{"compound": "Cd₂Br₃Cl₃", "space_group": "C2", "method": "DFT (PBEsol)", "shortest distance from Cl to its first shell of neighbours [Å]": 2.398, "longest distance from Cl to its first shell of neighbours [Å]": 2.493}
{"compound": "B₂ClBr₅", "space_group": "Pm", "method": "HSE06+D3", "shortest distance from Cl to its first shell of neighbours [Å]": 1.728, "longest distance from Cl to its first shell of neighbours [Å]": 1.728}